DFT results

Ba1 Cl6 Ni1 [R-3m, #166] (at 4 gigapascals) was studied in DFT (PBEsol), where its refractive index at 589 nm equals 1.442, its extinction coefficient at 589 nm equals 1.444, its refractive index at 193 nm equals 2.283 and its extinction coefficient at 193 nm equals 0.368.

Within r2SCAN meta-GGA, Au6 Mg1 Pd1 [I4/mmm, #139] (-2.4% biaxial strain parallel to (001)) (remark: doubtful: two programs disagree under PBEsol) is found to have a refractive index at 589 nm of 1.623 and a refractive index at 193 nm of 1.429.